Calculated properties

When tetragonal BeAgVO4 [I-4] is calculated with r2SCAN+D3(BJ), the formation energy is -2.15 eV/atom.
When tetragonal BeCdGe2Bi4 [I-4] is calculated with SevenNet-0 (machine-learned potential), the formation energy is 0.24 eV/atom.
We ran r2SCAN-L on rhombohedral VAl [R-3m] and found that its formation energy is -0.10 eV/atom.
When cubic VPt [Pm-3m] is calculated with r2SCAN meta-GGA, the formation energy is -0.38 eV/atom.